Crystal; Symmetry; Case; experimental value; Functional; Remark; Result
beta-HfMo2O8; C2/c; -; -; PET-MAD-S 1.6 (machine-learned potential); -; volume 13 Å³ per atom
vanadium sulfide V₃S₂; I4/mmm, no. 139; -; -; r²SCAN+D3(BJ); without LO-TO splitting; top optical phonon 416 cm⁻¹
Au-Ag-Zn compound Au₂AgZn; P4/mmm, no. 123; -; -; HSE06; without LO-TO splitting; top optical phonon 166 cm⁻¹
ScBiSe; P4/nmm; -; -; HSE06; -; density of states within about 0.4 eV of the Fermi level 0.389 states/eV per atom
Ge₃Si₂; R3̄m, no. 166; +3% (0001) biaxial strain; Si0.4Ge0.6 (alloy, amorphous): optical gap 1.53 eV (film, hydrogenated (about 10 at.% H), E04 gap (absorption 10^4 cm-1), photothermal deflection spectroscopy); r2SCAN; -; computed band gap 0.3 eV
Y3O; R-3c; -; -; r2SCAN; -; "resistivity from phonons at 300 K (in the basal plane) 154.8 μΩ cm; resistivity from phonons at 300 K (along c) 38.79 μΩ cm; electron-phonon coupling constant λ 0.442; electrons' mean free path at 300 K 2.567 nm"
CaB₂SiO₆; R3̄, no. 148; -; -; PBEsol; -; "shear modulus (Hill average) 79.69 GPa; Young's modulus (Hill average) 202.8 GPa; elastic constant C11 376.5 GPa; elastic constant C12 94.22 GPa; elastic constant C13 81.52 GPa"
Ir2InGa; P4/mmm; -; -; PBEsol; -; bulk modulus 219 GPa
Mo2P3; P-6m2; +2.25% biaxial strain in the (0001) plane, other dimensions held; -; HISS; -; "density of states within about 0.2 eV of the Fermi level 0.133 states/eV per atom; energy relative to the unstrained cell 18.64 meV/atom; mean in-plane stress, positive in tension 8.429 GPa"
Ba-Sr-Mg-Ca compound Ba₆Sr₂MgCa₃; Imm2, no. 44; -; -; PET-MAD-S 1.6 (machine-learned potential); -; volume 52 Å³ per atom
Sr-Zn compound SrZn₅; P6/mmm, no. 191; -; -; HSE06; without LO-TO splitting; top optical phonon 205 cm⁻¹
lithium vanadium selenide LiVSe₃; Cm, no. 8; -; -; MACE-MPA-0 (machine-learned potential); doubtful: it relaxed to a cell whose proportions differ from the given one's by over 8%; volume 27 Å³ per atom
PbGeSi₄; Cm, no. 8; -; -; PET-OMat-S (machine-learned potential); -; volume 24 Å³ per atom
Cu₂GaBTe₂Se₂; C2, no. 5; -; -; PBEsol; -; "hole mass (harmonic mean over directions) 0.193 m_e; shear modulus (Hill average) 34.39 GPa; Young's modulus (Hill average) 89.06 GPa; highest zone-centre vibration of the computed cell 534.2 cm⁻¹; energy of mixing from Cu2GaBSe4 and Cu2GaBTe4 in the I-4 structure 24.88 meV/atom; Poisson's ratio (Hill average) 0.295"
lanthanum aluminum lutetium oxide LaAl₂LuO₆; P3m1, no. 156; -; -; PBEsol; -; static permittivity 16
Pd₂SiGeS₆; Cm, no. 8; -; -; r²SCAN+rVV10; -; "density 3.985 g/cm³; mean distance to the nearest neighbour 2.215 Å; lattice constant a 14.10 Å; lattice constant b 3.433 Å; lattice constant c 9.090 Å; β of the conventional cell 106.7 °"